HSE06 run on β-Ga2O3 in C2/m, N on O's site next to a vacancy of Ga, on the Ga site with 4 O neighbours at a mean 1.84 Å and the O site with 3 Ga neighbours at a mean 1.87 Å, net spin 0 μB at charge -2 and 1 μB at charge -3 (remark: one charge is never the lowest (negative U); a lower electronic state was found; the pair isn't bound at some charges; from an extrapolated curve; such values missed their lab check) finished: relaxation energy (charge -3, from the geometry of charge -2) = 3.95 eV
BEEF-vdW on rev-vdW-DF2 geometries run on bare WC(0001), ending in W, ordered monolayer of the thiol C18H38S (R-SH → RS* + ½ H2, R = octadecyl), 5.47 molecules per nm², 2 per cell (remark: not checked against measurements) finished: reaction energy per molecule (from the uncoated surface and the gas, negative if favourable) = -2.64 eV, work function of the uncoated surface = 5.09 eV
r2SCAN+rVV10 run on amorphous HfO2 surface with 6.7 OH groups per nm², band of the O-H stretch of weakly hydrogen-bonded OH bonded to two Hf (the lower in wavenumber of 2 such; one mode per cell) at the reacting site before the step O-HfCl3* + H2O → O-HfCl2(OH)* + HCl (earlier: HfCl4 binds at O-H and loses Cl as HCl), 1.2 nm² surface cell (remark: such values missed their lab check in r2SCAN+rVV10; one small patch, and a learned potential made the glass) finished: harmonic wavenumber = 3674 cm-1, harmonic wavenumber with D in place of H = 2676 cm-1
r2SCAN with semicore states run on In-Ga-O in the amorphous phase (In:Ga at. ratio 1:2), O atom (bonded to 3 Ga at 1.84 to 2.00 Å), quenched, defect-free, sample ID 8 (remark: such values missed their lab check; a learned potential made the glass) finished: quadrupole coupling C_Q of ¹⁷O = 5.75 MHz
r2SCAN+rVV10 run on otherwise clean GaAs(110), reaction PH2* + H* → PH* + H2(g) (elimination from an adsorbed fragment; the group's H leaves with the other site's H, and its P atom bonds to that site) at two bonded surface atoms (Ga-PH2 and As-H), 1.35 nm² cell finished: length of the new P-As bond in the product = 2.38 Å
DD-PBE0 on HSE06 geometries run on zinc-blende SiGe in F-43m, Fe on Si's site, an ordered alloy, charge -2, spin 2, about Td symmetry, nucleus: Si with 4 Ge at 2.39 to 2.41 Å, 7.87 Å from the atom with the most spin, mean of 12 alike (remark: the isotropic part lacks core polarization) finished: isotropic ²⁹Si hyperfine coupling a = -1.30 MHz, axial ²⁹Si hyperfine coupling b (A∥ = a + 2b) = -0.32 MHz
PBEsol run on Sb_n cluster (n = 2) adsorbed on a 1T-phase SnS2 monolayer, lowest-energy structure found, unreacted with the surface (remark: the same calculation in r2SCAN+rVV10 missed its lab check) finished: binding energy per atom against isolated adatoms (positive if bound) = 0.51 eV, energy to detach one atom as an isolated adatom = 1.01 eV, binding energy per atom against free atoms (positive if bound) = 2.06 eV
RPBE on rescaled r2SCAN geometries run on one additional Br atom incorporated in an amorphous Ta36Si14N50 matrix, ensemble average over cells, no zero-point contribution (remark: not checked against measurements; a most stable site has a host atom moved to another place, and a lower one may have been missed; the glass itself settled at a site, which makes this unsure; a learned potential made the glass) finished: solution energy at the most stable site (per atom, from Br2 gas) = 0.57 eV
r2SCAN on HSE06 geometries run on wurtzite aluminum nitride, Co dopant on an Al site, charge 0, spin 2, about Cs symmetry, nucleus: N with 3 Al at 1.88 Å and 1 Co at 1.96 Å, 1.96 Å from the atom with the most spin (remark: in a test radical the isotropic part was over 25% off the all-electron value) finished: isotropic ¹⁴N hyperfine coupling a = 7.09 MHz, axial ¹⁴N hyperfine coupling b (A∥ = a + 2b) = 1.60 MHz
detailed balance with unit sticking on rev-vdW-DF2 run on SiCl3N(C(CH3)(NCH(CH3)2))(CH(CH3)2) adsorbed on Ni/Si-terminated NiSi(010) (axes b < a < c) (remark: this method missed its lab check on binding energies; a lower, chelated state may have been missed) finished: log10 of the desorption rate constant in s⁻¹ (200 °C) = 6.2, log10 of the desorption rate constant in s⁻¹ (300 °C) = 8.6, log10 of the desorption rate constant in s⁻¹ (400 °C) = 10.2
HSE06 run on ordered Mg0.125Zn0.875Se in F-43m, Pd dopant on a Zn site, ordered alloy, Wyckoff position 4b, coordinated by 4 Se at an average distance of 2.47 Å finished: emission width at 300 K (hole capture at charge -1) = 0.26 eV
PBEsol on HSE06 geometries run on cubic Y2O3 in Ia-3, Al on Y's site next to Al on Y's site, charge -1, spin 1/2, on the Y site with 6 O at a mean 2.28 Å and the Y site with 6 O at a mean 2.28 Å, about C1 symmetry, nucleus: Y with 6 O at 2.27 to 2.35 Å, 3.8 Å from the atom with the most spin finished: net spin on the atom (in its Voronoi cell) = 0.092 electrons
DD-PBE0 on r2SCAN+rVV10 geometries run on perovskite BaTiO3 with 1 Ti replaced by Sc and 1 O by F in a supercell of 8 formula units, most stable of the configurations tested, unstressed, monoclinic Cm (remark: not checked against measurements) finished: calculated band gap = 3.81 eV
r2SCAN+rVV10//rev-vdW-DF2 run on reaction Ru(C6H6)(chd)* + O* → Ru(cyclo[CCHCHCHCHCH])(chd)* + OH* on Ru(0001) precovered with 7.5 O per nm², 1.59 nm² cell, chd: 1,3-cyclohexadiene (remark: the same calculation in rev-vdW-DF2 missed its lab check on clean surfaces' barriers; a lower path, on which other bonds change too, may exist) finished: activation barrier from the separately adsorbed reactants = 1.73 eV
r2SCAN run on β-silicon nitride in P63/m, complex formed by O at an interstitial site and a P dopant on a Si site, spin-polarized, total moment 1 μB at charge state -2 and 0 μB at charge state -3, not the lowest-energy structure but a metastable one at charge state -3 (remark: one charge is never the lowest (negative U); one vibration describes it poorly; such values missed their lab check) finished: Huang Rhys factor (charge -2, from the geometry of charge -3) = 48, effective phonon energy (charge -2, along the -2/-3 configuration coordinate) = 31 meV, Huang Rhys factor (charge -3, from the geometry of charge -2) = 37, effective phonon energy (charge -3, along the -2/-3 configuration coordinate) = 56 meV, emission width at 0 K (hole capture at charge -3) = 0.53 eV
B3LYP-D4/C-PCM run on first transition state of silicon wet etching by OH⁻, modelled as aqueous cleavage of the Si-Si bond of the cluster Si(SiH3)2(OH)-SiH3, no further explicit waters, etchant at 1 mol/L, associative path; at this point: Si-O forms and H transfer finished: Si-Si distance (bond to the leaving group) = 2.345 Å, magnitude of the imaginary frequency = 194 cm-1, Si-O distance (forming bond) = 2.444 Å, angle between the forming bond and the bond to the leaving group = 83 degrees